Calculated properties

AuAl intermetallic [P21/m, No. 11], 0.2 at.% excess Al, cell with β = 92° by PBEsol + transition-state theory with r²SCAN vibrations (remark: the same calculation in r2SCAN missed its lab check on diffusion in compounds; a lower path may exist) => Arrhenius activation energy at 300 °C of the net-transport (not tracer) diffusivity of Au (across (001)) 1.74 eV, log10 of the net-transport (not tracer) diffusivity of Au in cm²/s at 100 °C (across (001)) -25.9, log10 of the net-transport (not tracer) diffusivity of Au in cm²/s at 300 °C (across (001)) -17.7, log10 of the net-transport (not tracer) diffusivity of Au in cm²/s at 400 °C (across (001)) -15.5